DFT results

LiGeBO₄ in I4̄, #82, temperature: 300, mass of: Li, mass: 87.6 by Boltzmann equation in the hybrid HSE06, with Li's mass set to 87.6 -> direction-averaged lattice thermal conductivity κ_lat at room temperature from the HSE06 phonon BTE with one element's atomic mass altered 8.26 W/(m·K), largest principal value of the HSE06 BTE lattice thermal conductivity tensor at room temperature after mass substitution on one element 8.46 W/(m·K), smallest principal value of the HSE06 BTE lattice thermal conductivity tensor at room temperature with the mass of one element artificially altered 7.85 W/(m·K), ratio of maximum to minimum directional lattice thermal conductivity at room temperature from the Boltzmann transport equation with HSE06 and a modified atomic mass for one element 1.08, average κL without isotope scattering at room temperature (HSE06 BTE, one element's mass modified) 8.60 W/(m·K), average phonon linewidth-to-frequency ratio at room temperature from the HSE06 Boltzmann transport equation with the mass of one element altered 1.25 %
normal spinel cobalt gallate, temperature: 300, mass of: Ga, mass: 52.0 by Boltzmann equation in the hybrid HSE06, with Ga's mass set to 52 (remark: without scattering by spins) -> direction-averaged lattice thermal conductivity κ_lat at room temperature from the HSE06 phonon BTE with one element's atomic mass altered 24.59 W/(m·K), largest principal value of the HSE06 BTE lattice thermal conductivity tensor at room temperature after mass substitution on one element 24.59 W/(m·K), smallest principal value of the HSE06 BTE lattice thermal conductivity tensor at room temperature with the mass of one element artificially altered 24.59 W/(m·K), ratio of maximum to minimum directional lattice thermal conductivity at room temperature from the Boltzmann transport equation with HSE06 and a modified atomic mass for one element 1.00, average κL without isotope scattering at room temperature (HSE06 BTE, one element's mass modified) 24.70 W/(m·K), a-axis phonon thermal conductivity κph at room temperature from HSE06 Boltzmann transport with one element's mass artificially changed 24.59 W/(m·K)
double perovskite LiLa₂SbO₆, temperature: 300, mass of: Sb, mass: 45.0 by Boltzmann equation in the hybrid HSE06, with Sb's mass set to 45 -> direction-averaged lattice thermal conductivity κ_lat at room temperature from the HSE06 phonon BTE with one element's atomic mass altered 2.22 W/(m·K), largest principal value of the HSE06 BTE lattice thermal conductivity tensor at room temperature after mass substitution on one element 2.58 W/(m·K), smallest principal value of the HSE06 BTE lattice thermal conductivity tensor at room temperature with the mass of one element artificially altered 1.78 W/(m·K), ratio of maximum to minimum directional lattice thermal conductivity at room temperature from the Boltzmann transport equation with HSE06 and a modified atomic mass for one element 1.45, average κL without isotope scattering at room temperature (HSE06 BTE, one element's mass modified) 2.22 W/(m·K), average phonon linewidth-to-frequency ratio at room temperature from the HSE06 Boltzmann transport equation with the mass of one element altered 4.56 %
Ag₂CdZn₃Ga₂S₈ in P1, #1, temperature: 300, mass of: Ag, mass: 197.0 by Boltzmann equation in the hybrid HSE06, with Ag's mass set to 197 -> direction-averaged lattice thermal conductivity κ_lat at room temperature from the HSE06 phonon BTE with one element's atomic mass altered 2.81 W/(m·K), average κL without isotope scattering at room temperature (HSE06 BTE, one element's mass modified) 2.83 W/(m·K), average phonon linewidth-to-frequency ratio at room temperature from the HSE06 Boltzmann transport equation with the mass of one element altered 1.69 %, relative coherence contribution to the lattice thermal conductivity at room temperature (BTE, HSE06, mass of one element modified) 3.92 %, Γ_4ph/Γ_total of heat-carrying modes (300 K, BTE, HSE06, modified mass for one element) 16.4 %, MFP above which phonons carry half of the heat at room temperature (HSE06 Boltzmann transport, mass of one element altered) 200.6 nm
YCuOSe in P4/nmm, #129, temperature: 300, mass of: Cu, mass: 16.0 by Boltzmann equation in the hybrid HSE06, with Cu's mass set to 16 -> direction-averaged lattice thermal conductivity κ_lat at room temperature from the HSE06 phonon BTE with one element's atomic mass altered 3.98 W/(m·K), largest principal value of the HSE06 BTE lattice thermal conductivity tensor at room temperature after mass substitution on one element 5.12 W/(m·K), smallest principal value of the HSE06 BTE lattice thermal conductivity tensor at room temperature with the mass of one element artificially altered 1.71 W/(m·K), ratio of maximum to minimum directional lattice thermal conductivity at room temperature from the Boltzmann transport equation with HSE06 and a modified atomic mass for one element 2.99, average κL without isotope scattering at room temperature (HSE06 BTE, one element's mass modified) 4.00 W/(m·K), average phonon linewidth-to-frequency ratio at room temperature from the HSE06 Boltzmann transport equation with the mass of one element altered 4.57 %
BeGeAs2 in I-42d, temperature: 300, grain: 20, mass of: Be, mass: 65.4 by Boltzmann equation in the hybrid HSE06, with Be's mass set to 65.4 -> direction-averaged lattice thermal conductivity κ_lat at room temperature from the HSE06 phonon BTE with one element's atomic mass altered 40.74 W/(m·K), largest principal value of the HSE06 BTE lattice thermal conductivity tensor at room temperature after mass substitution on one element 41.06 W/(m·K), smallest principal value of the HSE06 BTE lattice thermal conductivity tensor at room temperature with the mass of one element artificially altered 40.09 W/(m·K), ratio of maximum to minimum directional lattice thermal conductivity at room temperature from the Boltzmann transport equation with HSE06 and a modified atomic mass for one element 1.02, average κL without isotope scattering at room temperature (HSE06 BTE, one element's mass modified) 41.85 W/(m·K), average phonon linewidth-to-frequency ratio at room temperature from the HSE06 Boltzmann transport equation with the mass of one element altered 0.34 %
Mg₃WN₄ in Pmn2₁, #31, temperature: 300, mass of: W, mass: 28.1 by Boltzmann equation in the hybrid HSE06, with W's mass set to 28.1 -> direction-averaged lattice thermal conductivity κ_lat at room temperature from the HSE06 phonon BTE with one element's atomic mass altered 42.41 W/(m·K), largest principal value of the HSE06 BTE lattice thermal conductivity tensor at room temperature after mass substitution on one element 45.55 W/(m·K), smallest principal value of the HSE06 BTE lattice thermal conductivity tensor at room temperature with the mass of one element artificially altered 38.37 W/(m·K), ratio of maximum to minimum directional lattice thermal conductivity at room temperature from the Boltzmann transport equation with HSE06 and a modified atomic mass for one element 1.19, average κL without isotope scattering at room temperature (HSE06 BTE, one element's mass modified) 44.74 W/(m·K), average phonon linewidth-to-frequency ratio at room temperature from the HSE06 Boltzmann transport equation with the mass of one element altered 0.60 %
CsNiFeF₆ in Imma, #74, temperature: 300, mass of: Cs, mass: 12.0 by Boltzmann equation in the hybrid HSE06, with Cs's mass set to 12 (remark: without scattering by spins) -> direction-averaged lattice thermal conductivity κ_lat at room temperature from the HSE06 phonon BTE with one element's atomic mass altered 1.97 W/(m·K), largest principal value of the HSE06 BTE lattice thermal conductivity tensor at room temperature after mass substitution on one element 2.09 W/(m·K), smallest principal value of the HSE06 BTE lattice thermal conductivity tensor at room temperature with the mass of one element artificially altered 1.90 W/(m·K), ratio of maximum to minimum directional lattice thermal conductivity at room temperature from the Boltzmann transport equation with HSE06 and a modified atomic mass for one element 1.10, average κL without isotope scattering at room temperature (HSE06 BTE, one element's mass modified) 1.97 W/(m·K), a-axis phonon thermal conductivity κph at room temperature from HSE06 Boltzmann transport with one element's mass artificially changed 1.91 W/(m·K)
Cd₄OS₃ in P4̄3m, #215, temperature: 300, grain: 20, mass of: S, mass: 79.0 by Boltzmann equation in the hybrid HSE06, with S's mass set to 79 -> direction-averaged lattice thermal conductivity κ_lat at room temperature from the HSE06 phonon BTE with one element's atomic mass altered 5.49 W/(m·K), largest principal value of the HSE06 BTE lattice thermal conductivity tensor at room temperature after mass substitution on one element 5.49 W/(m·K), smallest principal value of the HSE06 BTE lattice thermal conductivity tensor at room temperature with the mass of one element artificially altered 5.49 W/(m·K), ratio of maximum to minimum directional lattice thermal conductivity at room temperature from the Boltzmann transport equation with HSE06 and a modified atomic mass for one element 1.00, average κL without isotope scattering at room temperature (HSE06 BTE, one element's mass modified) 5.55 W/(m·K), average phonon linewidth-to-frequency ratio at room temperature from the HSE06 Boltzmann transport equation with the mass of one element altered 1.91 %
KPt₄O₈ in C2/m, #12, temperature: 300, mass of: K, mass: 1.0 by Boltzmann equation in the hybrid HSE06, with K's mass set to 1 (remark: without scattering by spins) -> direction-averaged lattice thermal conductivity κ_lat at room temperature from the HSE06 phonon BTE with one element's atomic mass altered 58.83 W/(m·K), largest principal value of the HSE06 BTE lattice thermal conductivity tensor at room temperature after mass substitution on one element 98.99 W/(m·K), smallest principal value of the HSE06 BTE lattice thermal conductivity tensor at room temperature with the mass of one element artificially altered 1.19 W/(m·K), ratio of maximum to minimum directional lattice thermal conductivity at room temperature from the Boltzmann transport equation with HSE06 and a modified atomic mass for one element 83.41, average κL without isotope scattering at room temperature (HSE06 BTE, one element's mass modified) 59.78 W/(m·K), a-axis phonon thermal conductivity κph at room temperature from HSE06 Boltzmann transport with one element's mass artificially changed 98.80 W/(m·K)
Mg₂Ga₂Te₅ in C2, #5, temperature: 300, grain: 50, mass of: Mg, mass: 112.0 by Boltzmann equation in the hybrid HSE06, with Mg's mass set to 112 -> direction-averaged lattice thermal conductivity κ_lat at room temperature from the HSE06 phonon BTE with one element's atomic mass altered 2.97 W/(m·K), largest principal value of the HSE06 BTE lattice thermal conductivity tensor at room temperature after mass substitution on one element 3.74 W/(m·K), smallest principal value of the HSE06 BTE lattice thermal conductivity tensor at room temperature with the mass of one element artificially altered 2.39 W/(m·K), ratio of maximum to minimum directional lattice thermal conductivity at room temperature from the Boltzmann transport equation with HSE06 and a modified atomic mass for one element 1.57, average κL without isotope scattering at room temperature (HSE06 BTE, one element's mass modified) 3.01 W/(m·K), average phonon linewidth-to-frequency ratio at room temperature from the HSE06 Boltzmann transport equation with the mass of one element altered 1.26 %
Y₂ZrO₅ in Pnma, #62, temperature: 300, mass of: Zr, mass: 178.5 by Boltzmann equation in the hybrid HSE06, with Zr's mass set to 178.5 -> direction-averaged lattice thermal conductivity κ_lat at room temperature from the HSE06 phonon BTE with one element's atomic mass altered 6.70 W/(m·K), largest principal value of the HSE06 BTE lattice thermal conductivity tensor at room temperature after mass substitution on one element 7.59 W/(m·K), smallest principal value of the HSE06 BTE lattice thermal conductivity tensor at room temperature with the mass of one element artificially altered 5.76 W/(m·K), ratio of maximum to minimum directional lattice thermal conductivity at room temperature from the Boltzmann transport equation with HSE06 and a modified atomic mass for one element 1.32, average κL without isotope scattering at room temperature (HSE06 BTE, one element's mass modified) 6.77 W/(m·K), average phonon linewidth-to-frequency ratio at room temperature from the HSE06 Boltzmann transport equation with the mass of one element altered 2.05 %
chalcopyrite zinc silicon arsenide, temperature: 300, grain: 20, mass of: Zn, mass: 9.0 by Boltzmann equation in the hybrid HSE06, with Zn's mass set to 9 -> direction-averaged lattice thermal conductivity κ_lat at room temperature from the HSE06 phonon BTE with one element's atomic mass altered 59.98 W/(m·K), largest principal value of the HSE06 BTE lattice thermal conductivity tensor at room temperature after mass substitution on one element 64.65 W/(m·K), smallest principal value of the HSE06 BTE lattice thermal conductivity tensor at room temperature with the mass of one element artificially altered 57.64 W/(m·K), ratio of maximum to minimum directional lattice thermal conductivity at room temperature from the Boltzmann transport equation with HSE06 and a modified atomic mass for one element 1.12, average κL without isotope scattering at room temperature (HSE06 BTE, one element's mass modified) 60.68 W/(m·K), average phonon linewidth-to-frequency ratio at room temperature from the HSE06 Boltzmann transport equation with the mass of one element altered 0.28 %
Mg₃NiO₄ in Pm3̄m, #221, temperature: 300, mass of: Ni, mass: 24.3 by Boltzmann equation in the hybrid HSE06, with Ni's mass set to 24.3 (remark: without scattering by spins) -> direction-averaged lattice thermal conductivity κ_lat at room temperature from the HSE06 phonon BTE with one element's atomic mass altered 58.02 W/(m·K), largest principal value of the HSE06 BTE lattice thermal conductivity tensor at room temperature after mass substitution on one element 58.02 W/(m·K), smallest principal value of the HSE06 BTE lattice thermal conductivity tensor at room temperature with the mass of one element artificially altered 58.02 W/(m·K), ratio of maximum to minimum directional lattice thermal conductivity at room temperature from the Boltzmann transport equation with HSE06 and a modified atomic mass for one element 1.00, average κL without isotope scattering at room temperature (HSE06 BTE, one element's mass modified) 63.58 W/(m·K), a-axis phonon thermal conductivity κph at room temperature from HSE06 Boltzmann transport with one element's mass artificially changed 58.02 W/(m·K)
Sr₂Cu₃O₅ in Cmmm, #65, temperature: 300, mass of: Sr, mass: 226.0 by Boltzmann equation in the hybrid HSE06, with Sr's mass set to 226 (remark: without scattering by spins) -> direction-averaged lattice thermal conductivity κ_lat at room temperature from the HSE06 phonon BTE with one element's atomic mass altered 5.45 W/(m·K), largest principal value of the HSE06 BTE lattice thermal conductivity tensor at room temperature after mass substitution on one element 7.49 W/(m·K), smallest principal value of the HSE06 BTE lattice thermal conductivity tensor at room temperature with the mass of one element artificially altered 3.89 W/(m·K), ratio of maximum to minimum directional lattice thermal conductivity at room temperature from the Boltzmann transport equation with HSE06 and a modified atomic mass for one element 1.93, average κL without isotope scattering at room temperature (HSE06 BTE, one element's mass modified) 5.48 W/(m·K), a-axis phonon thermal conductivity κph at room temperature from HSE06 Boltzmann transport with one element's mass artificially changed 7.49 W/(m·K)
Mg₃ZnS₄ in Pmn2₁, #31, temperature: 300, mass of: Zn, mass: 24.3 by Boltzmann equation in the hybrid HSE06, with Zn's mass set to 24.3 -> direction-averaged lattice thermal conductivity κ_lat at room temperature from the HSE06 phonon BTE with one element's atomic mass altered 27.26 W/(m·K), largest principal value of the HSE06 BTE lattice thermal conductivity tensor at room temperature after mass substitution on one element 27.94 W/(m·K), smallest principal value of the HSE06 BTE lattice thermal conductivity tensor at room temperature with the mass of one element artificially altered 26.84 W/(m·K), ratio of maximum to minimum directional lattice thermal conductivity at room temperature from the Boltzmann transport equation with HSE06 and a modified atomic mass for one element 1.04, average κL without isotope scattering at room temperature (HSE06 BTE, one element's mass modified) 28.71 W/(m·K), average phonon linewidth-to-frequency ratio at room temperature from the HSE06 Boltzmann transport equation with the mass of one element altered 0.68 %
Ca3(BO3)P in P63/mmc, temperature: 300, mass of: Ca, mass: 87.6 by Boltzmann equation in the hybrid HSE06, with Ca's mass set to 87.6 -> direction-averaged lattice thermal conductivity κ_lat at room temperature from the HSE06 phonon BTE with one element's atomic mass altered 2.39 W/(m·K), largest principal value of the HSE06 BTE lattice thermal conductivity tensor at room temperature after mass substitution on one element 2.73 W/(m·K), smallest principal value of the HSE06 BTE lattice thermal conductivity tensor at room temperature with the mass of one element artificially altered 2.22 W/(m·K), ratio of maximum to minimum directional lattice thermal conductivity at room temperature from the Boltzmann transport equation with HSE06 and a modified atomic mass for one element 1.23, average κL without isotope scattering at room temperature (HSE06 BTE, one element's mass modified) 2.45 W/(m·K), average phonon linewidth-to-frequency ratio at room temperature from the HSE06 Boltzmann transport equation with the mass of one element altered 3.67 %
CuHg₂InS₄ in I4̄, #82, temperature: 300, mass of: In, mass: 27.0 by Boltzmann equation in the hybrid HSE06, with In's mass set to 27 -> direction-averaged lattice thermal conductivity κ_lat at room temperature from the HSE06 phonon BTE with one element's atomic mass altered 1.37 W/(m·K), largest principal value of the HSE06 BTE lattice thermal conductivity tensor at room temperature after mass substitution on one element 1.41 W/(m·K), smallest principal value of the HSE06 BTE lattice thermal conductivity tensor at room temperature with the mass of one element artificially altered 1.29 W/(m·K), ratio of maximum to minimum directional lattice thermal conductivity at room temperature from the Boltzmann transport equation with HSE06 and a modified atomic mass for one element 1.09, average κL without isotope scattering at room temperature (HSE06 BTE, one element's mass modified) 1.38 W/(m·K), average phonon linewidth-to-frequency ratio at room temperature from the HSE06 Boltzmann transport equation with the mass of one element altered 4.10 %
RbMoSbO6 in Ima2, temperature: 300, mass of: Rb, mass: 300.0 by Boltzmann equation in the hybrid HSE06, with Rb's mass set to 300 -> direction-averaged lattice thermal conductivity κ_lat at room temperature from the HSE06 phonon BTE with one element's atomic mass altered 1.96 W/(m·K), largest principal value of the HSE06 BTE lattice thermal conductivity tensor at room temperature after mass substitution on one element 2.54 W/(m·K), smallest principal value of the HSE06 BTE lattice thermal conductivity tensor at room temperature with the mass of one element artificially altered 1.39 W/(m·K), ratio of maximum to minimum directional lattice thermal conductivity at room temperature from the Boltzmann transport equation with HSE06 and a modified atomic mass for one element 1.83, average κL without isotope scattering at room temperature (HSE06 BTE, one element's mass modified) 1.97 W/(m·K), average phonon linewidth-to-frequency ratio at room temperature from the HSE06 Boltzmann transport equation with the mass of one element altered 2.35 %
BaGa(BO3)F2 in P63/m, temperature: 300, mass of: Ba, mass: 23.0 by Boltzmann equation in the hybrid HSE06, with Ba's mass set to 23 -> direction-averaged lattice thermal conductivity κ_lat at room temperature from the HSE06 phonon BTE with one element's atomic mass altered 2.17 W/(m·K), largest principal value of the HSE06 BTE lattice thermal conductivity tensor at room temperature after mass substitution on one element 2.21 W/(m·K), smallest principal value of the HSE06 BTE lattice thermal conductivity tensor at room temperature with the mass of one element artificially altered 2.10 W/(m·K), ratio of maximum to minimum directional lattice thermal conductivity at room temperature from the Boltzmann transport equation with HSE06 and a modified atomic mass for one element 1.05, average κL without isotope scattering at room temperature (HSE06 BTE, one element's mass modified) 2.19 W/(m·K), average phonon linewidth-to-frequency ratio at room temperature from the HSE06 Boltzmann transport equation with the mass of one element altered 4.47 %
Li₄Ca₃Si₂N₆ in C2/m, #12, temperature: 300, mass of: Ca, mass: 7.0 by Boltzmann equation in the hybrid HSE06, with Ca's mass set to 7 -> direction-averaged lattice thermal conductivity κ_lat at room temperature from the HSE06 phonon BTE with one element's atomic mass altered 6.89 W/(m·K), largest principal value of the HSE06 BTE lattice thermal conductivity tensor at room temperature after mass substitution on one element 7.29 W/(m·K), smallest principal value of the HSE06 BTE lattice thermal conductivity tensor at room temperature with the mass of one element artificially altered 6.57 W/(m·K), ratio of maximum to minimum directional lattice thermal conductivity at room temperature from the Boltzmann transport equation with HSE06 and a modified atomic mass for one element 1.11, average κL without isotope scattering at room temperature (HSE06 BTE, one element's mass modified) 6.95 W/(m·K), average phonon linewidth-to-frequency ratio at room temperature from the HSE06 Boltzmann transport equation with the mass of one element altered 2.12 %
chalcopyrite copper aluminum telluride, temperature: 300, mass of: Al, mass: 69.7 by Boltzmann equation in the hybrid HSE06, with Al's mass set to 69.7 -> direction-averaged lattice thermal conductivity κ_lat at room temperature from the HSE06 phonon BTE with one element's atomic mass altered 9.18 W/(m·K), largest principal value of the HSE06 BTE lattice thermal conductivity tensor at room temperature after mass substitution on one element 9.47 W/(m·K), smallest principal value of the HSE06 BTE lattice thermal conductivity tensor at room temperature with the mass of one element artificially altered 9.04 W/(m·K), ratio of maximum to minimum directional lattice thermal conductivity at room temperature from the Boltzmann transport equation with HSE06 and a modified atomic mass for one element 1.05, average κL without isotope scattering at room temperature (HSE06 BTE, one element's mass modified) 9.32 W/(m·K), average phonon linewidth-to-frequency ratio at room temperature from the HSE06 Boltzmann transport equation with the mass of one element altered 1.15 %
LiCaAs in Pnma, #62, temperature: 300, mass of: Li, mass: 24.0 by Boltzmann equation in the hybrid HSE06, with Li's mass set to 24 -> direction-averaged lattice thermal conductivity κ_lat at room temperature from the HSE06 phonon BTE with one element's atomic mass altered 3.69 W/(m·K), largest principal value of the HSE06 BTE lattice thermal conductivity tensor at room temperature after mass substitution on one element 4.47 W/(m·K), smallest principal value of the HSE06 BTE lattice thermal conductivity tensor at room temperature with the mass of one element artificially altered 3.20 W/(m·K), ratio of maximum to minimum directional lattice thermal conductivity at room temperature from the Boltzmann transport equation with HSE06 and a modified atomic mass for one element 1.40, average κL without isotope scattering at room temperature (HSE06 BTE, one element's mass modified) 3.81 W/(m·K), average phonon linewidth-to-frequency ratio at room temperature from the HSE06 Boltzmann transport equation with the mass of one element altered 1.20 %
cubic spinel zinc gallate, temperature: 300, grain: 20, mass of: Ga, mass: 27.0 by Boltzmann equation in the hybrid HSE06, with Ga's mass set to 27 -> direction-averaged lattice thermal conductivity κ_lat at room temperature from the HSE06 phonon BTE with one element's atomic mass altered 23.63 W/(m·K), largest principal value of the HSE06 BTE lattice thermal conductivity tensor at room temperature after mass substitution on one element 23.63 W/(m·K), smallest principal value of the HSE06 BTE lattice thermal conductivity tensor at room temperature with the mass of one element artificially altered 23.63 W/(m·K), ratio of maximum to minimum directional lattice thermal conductivity at room temperature from the Boltzmann transport equation with HSE06 and a modified atomic mass for one element 1.00, average κL without isotope scattering at room temperature (HSE06 BTE, one element's mass modified) 24.22 W/(m·K), average phonon linewidth-to-frequency ratio at room temperature from the HSE06 Boltzmann transport equation with the mass of one element altered 1.30 %